First-principles data

When subsurface interstitial O under the Al-terminated Al3Ta(110) surface (1.4 O atoms/nm², most stable site 2.15 to 5 Å deep) is calculated with rev-vdW-DF2, the O local vibrational mode (LVM) frequency, lowest of three, host frozen is 227 cm^-1, the O local vibrational mode (LVM) frequency, middle of three, host frozen is 262 cm^-1 and the O vibrational frequency (highest of three modes, frozen lattice) is 470 cm^-1. We ran rev-vdW-DF2 on the transition state for O penetration into the Sc-terminated ScSi(010) surface (axes c < a < b, 1.7 O atoms/nm², between its most stable site on the surface and that up to 2.15 Å deep) (remark: run without spin, though it may be magnetic) and found that its O local-mode frequency, lower of two normal to the migration path, host frozen is 497 cm^-1 and its higher frequency of the two O modes orthogonal to the reaction coordinate in a rigid host is 558 cm^-1.